DFT results

a shorted capacitor of wurtzite AlN (0001) between TiC(110) electrodes, 8 cation planes thick, rock-salt TiC strained to fit the film, single domain, at the interface that the polarization points away from; r2SCAN+rVV10 (remark: not checked against measurements; an electrode reconstructed; an interface reacted); number of contacts from film Al to electrode C, normalized by interface area 4.8 per nm²; d_min(Al_film–C_electrode) 2.01 Å; average Al(film)–C(electrode) contact distance 2.10 Å; number of contacts from film Al to electrode Ti, normalized by interface area 14.4 per nm²; d_min(Al_film–Ti_electrode) 2.59 Å; average Al(film)–Ti(electrode) contact distance 2.98 Å